Computed values

monoclinic HfO2 [P21/c], Ba on Hf's site next to La on Hf's site
functional: r2SCAN meta-GGA
metastable (−2/−3) defect level above the top of the valence band: 1.02 eV

monoclinic ZrO2 [P21/c], Ca on Zr's site next to Nb on Zr's site
functional: HSE06 hybrid DFT
metastable acceptor ionization energy (0/−1): 0.73 eV
metastable (0/−1) defect level below the bottom of the conduction band: 4.48 eV